Calculated properties

Calculations on a neutral V(B) center in YB (space group #166) (28-atom cell, B-rich) with SG4 (remark: doubtful: it includes the strain energy of another functional's geometry) yield an E_f of 2.36 eV.